DFT results

tetragonal barium strontium aluminum oxide BaSr2AlO in #123 by r²SCAN+rVV10 → volume 28.8 Å3/atom
NiPtO4 in P2/m by HSE06 (remark: doubtful: it includes the strain energy of another functional's geometry) → ΔE_mix vs. P-3m1 NiO2 and P-3m1 PtO2 31.86 meV atom⁻¹
orthorhombic Sc-Pt-Ga compound ScPtGa(0 1 0) surface in #62, slab thickness = 4.3 Å by HISS+SOC → calculated energy gap 0.00 eV
AuAgIn in P3m1, neutral Au vacancy (site 4 of 4), 48-atom cell, from the pure elements by r²SCAN-L (remark: doubtful: it includes the strain energy of another functional's geometry) → defect formation enthalpy ΔHf 0.23 eV
Hf2S3Se in Pm, sheet, 3 layers by rVV10 → CBM effective mass 0.43 mₑ
monoclinic In4AlP2As3(0 1 0) surface in #8, slab thickness = 6.3 Å by PBEsol → surface energy 0.69 J/m2
monoclinic InAl3As3Sb(0 1 0) surface in #8, slab thickness = 8.3 Å by HISS → electron affinity χ 3.93 eV
beta-NaS by LDA (remark: doubtful) → hole conductivity effective mass (directional harmonic mean) 0.822 mₑ
trigonal InSbSe3 in #156, isolated sheet, 1L nanosheet by rVV10 → energy of cleavage 0.39 J/m2
VCr5Pd2 in P-4m2 by SevenNet-0 (machine-learned potential) → highest zone-center phonon frequency of the computed cell 248.6 cm⁻¹, ΔE_mix vs. Pm-3n V3Pd and Pm-3n Cr3Pd -34.36 meV atom⁻¹
tetragonal calcium cobalt arsenide CaCo4As2 in #136 by MACE-MPA-0 (machine-learned potential) → G_Hill 71.98 GPa, polycrystalline Young's modulus (Hill) 184.0 GPa, elastic stiffness coefficient c11 196.9 GPa, elastic stiffness coefficient c12 101.8 GPa, elastic stiffness coefficient c13 99.71 GPa, elastic stiffness coefficient c33 258.2 GPa
rhombohedral Mg2Zn3Se4Te(11-20) surface in #160, slab thickness = 6.2 Å by SOGGA → surface energy 0.39 J/m2
ZrRh3Ge2 in P63/mmc, neutral Rh vacancy (11-fold site), 36-atom cell, from the pure elements by HSE06 (remark: doubtful: it includes the strain energy of another functional's geometry) → defect formation enthalpy ΔHf 3.08 eV
orthorhombic Ti-Ni compound Ti3Ni in #63 by HSE06 → calculated energy gap 0.00 eV
cubic barium titanium niobium oxide Ba2TiNbO6 in #225, neutral hydrogen in an interstitial position, 30 atoms per supercell by r2SCAN → largest displacement magnitude among host-lattice atoms 0.203 Å
Ti6NO in P-31c, (10-11) surface, 8.0 Å film by HSE06 → calculated energy gap 0.00 eV
VPt8 in I4/mmm by MEAM (force field) → bulk modulus K 284 GPa
orthorhombic zirconium nickel oxide Zr3NiO in #63 by PBEsol → calculated energy gap 0.00 eV
tetragonal Fe-Zn compound Fe8Zn(1 1 0) surface in #139, slab thickness = 11.9 Å by HISS → average DOS within approximately ±0.2 eV of the Fermi level 0.298 states/eV per atom, near-EF spin polarization -23.48 %, largest local spin magnetic moment μ_spin 3.363 μB
tetragonal FrNa2AsS4 in #121 by r²SCANh → calculated widest gap in the density of states around EF 3.186 eV, calculated E_LUMO − E_HOMO 3.186 eV
monoclinic ordered WS1.5Se0.5 in #8, isolated sheet, 1L nanosheet by r²SCAN+rVV10 → hole conductivity effective mass (directional harmonic mean) 0.424 mₑ
orthorhombic ordered GaAs0.5Sb0.5 in #31 by SevenNet-l3i5+D3(BJ) (machine-learned potential) → volume 25.5 Å3/atom
TaPd5Zn4 in P4/mmm by vdW-DF2 (remark: doubtful: it includes the strain energy of another functional's geometry) → E_f -0.32 eV/atom
wurtzite-stannite Cu2CdSiSe4, tin-for-selenium substitution (site 2 of 3), site fraction 1/16 by GAM → calculated widest gap in the density of states around EF 0.298 eV, calculated E_LUMO − E_HOMO 0.298 eV